Computed values

crystal & symmetry & case & theory & remark & result \\
\hline
MoNbS$_8$V$_2$ & Imm2, orthorhombic & point defect Cd$_{V}$, 1/4 substitution & rVV10 & - & N(E) within ~0.4 eV of E$_F$ 0.579 states/eV per atom; spin polarization P close to the Fermi level 14.00 %; M$_{tot}$ per cell 2.513 μ_B; highest spin magnetic moment among all atomic sites 0.825 μ_B \\
In$_{11}$Ti$_5$ & P4mm, tetragonal & point defect Ge$_{In}$ (site 6 of 7), 1/22 substitution & r²SCAN+SOC & - & N(E) within ~0.4 eV of E$_F$ 0.501 states/eV per atom \\
BaGe$_2$Sn$_2$ & I4/mmm, tetragonal & - & rev-vdW-DF2 & - & N(E) within ~0.4 eV of E$_F$ 0.368 states/eV per atom \\
Co$_4$NiPd & P$\bar{6}$m2, hexagonal & point defect V$_{Pd}^{0}$, calculated in a cell of 54 atoms & PBEsol & - & N(E) within ~0.4 eV of E$_F$ 0.943 states/eV per atom; spin polarization P close to the Fermi level -58.14 %; highest spin magnetic moment among all atomic sites 1.781 μ_B \\
Mo$_4$Nb$_3$Ta & P2/m, monoclinic & - & PBEsol & - & N(E) within ~0.4 eV of E$_F$ 0.717 states/eV per atom; VRH shear modulus G 83.61 GPa; isotropic Young's modulus in the Voigt–Reuss–Hill (VRH) scheme 224.2 GPa; polycrystalline Poisson's ratio ν (Hill average) 0.341; isotropic aggregate V$_P$ 5.678 km s⁻¹; polycrystalline transverse sound velocity 2.789 km s⁻¹ \\
CsF$_6$HgLi & P312, trigonal & - & MS1 & doubtful: the cells may differ in a second way, such as a distortion that only some of them made, so their differences needn't come from the stated change & N(E) within ~0.4 eV of E$_F$ 0.603 states/eV per atom \\
InLa$_3$Mg$_2$ & C2/m, monoclinic & - & SCAN+rVV10 & - & N(E) within ~0.4 eV of E$_F$ 0.923 states/eV per atom \\
CaMgSr$_{14}$ & P4/mmm, tetragonal & point defect V$_{Sr}^{0}$ (site 2 of 5), calculated in a cell of 32 atoms & HSE06 & - & N(E) within ~0.4 eV of E$_F$ 1.051 states/eV per atom \\
AlNi$_2$Ti & P6$_3$/mmc, hexagonal & point defect V$_{Ti}^{0}$, calculated in a cell of 32 atoms & LDA & - & N(E) within ~0.4 eV of E$_F$ 0.742 states/eV per atom \\
HfN$_2$Ti & R$\bar{3}$m, rhombohedral & point defect Hf$_{Ti}^{0}$, calculated in a cell of 28 atoms & PBEsol & - & N(E) within ~0.4 eV of E$_F$ 0.375 states/eV per atom \\
YScIn2N4 & Cmmm & neutral O interstitial, 32-atom cell & PBEsol & - & N(E) within ~0.4 eV of E$_F$ 0.020 states/eV per atom \\
P$_4$Ru$_6$Sc & P$\bar{6}$m2, hexagonal & point defect V$_{Ru}^{0}$ (4-fold site), calculated in a cell of 33 atoms & r²SCAN & - & N(E) within ~0.4 eV of E$_F$ 0.476 states/eV per atom \\
C$_2$PSbSc$_4$ & P$\bar{6}$m2, hexagonal & point defect As$_{Sb}$, 1/4 substitution & r²SCAN & - & N(E) within ~0.4 eV of E$_F$ 0.218 states/eV per atom \\
Al$_5$W & P$\bar{1}$, triclinic & - & PBEsol & - & N(E) within ~0.4 eV of E$_F$ 0.262 states/eV per atom \\
CsCl-type RuSi & Pm$\bar{3}$m, cubic & point defect Cu$_{Si}$, 1/16 substitution & PBEsol & - & N(E) within ~0.4 eV of E$_F$ 0.246 states/eV per atom \\
Ge$_2$Mo$_3$SiTi$_3$ & P31m, trigonal & point defect V$_{Mo}^{0}$, calculated in a cell of 27 atoms & r²SCAN & - & N(E) within ~0.4 eV of E$_F$ 0.665 states/eV per atom \\
GaIr$_2$NiZn$_2$Zr$_3$ & Cm, monoclinic & - & r²SCAN & - & N(E) within ~0.4 eV of E$_F$ 0.602 states/eV per atom \\
Ag$_4$LaSn & F$\bar{4}$3m, cubic & point defect V$_{La}^{0}$, calculated in a cell of 24 atoms & AM05 & - & N(E) within ~0.4 eV of E$_F$ 0.303 states/eV per atom \\
Ba$_{11}$Ga$_4$SrZn$_{12}$ & P1, triclinic & - & BEEF-vdW & - & N(E) within ~0.4 eV of E$_F$ 0.847 states/eV per atom \\
Ti5Al2C2N & R-3m & Hf substituting for Ti (next to 3 C), 1 in 20 & HISS & - & N(E) within ~0.4 eV of E$_F$ 0.280 states/eV per atom \\
Se$_2$TeY$_4$ & R$\bar{3}$m, rhombohedral & - & rev-vdW-DF2 & - & N(E) within ~0.4 eV of E$_F$ 0.624 states/eV per atom \\
Bi$_{2}$Rb & Fd$\bar{3}$m, no. 227 & K at the Rb position, 12.5% K doping & AM05 & doubtful: the k-mesh, or the interpolation on it, may be too coarse & N(E) within ~0.4 eV of E$_F$ 0.303 states/eV per atom \\
Ge & I4/mmm & - & r²SCAN & - & N(E) within ~0.4 eV of E$_F$ 0.432 states/eV per atom \\
C$_2$TeY$_4$ & P2$_1$/m, monoclinic & point defect P$_{Te}$, 1/4 substitution & PBEsol & - & N(E) within ~0.4 eV of E$_F$ 0.514 states/eV per atom \\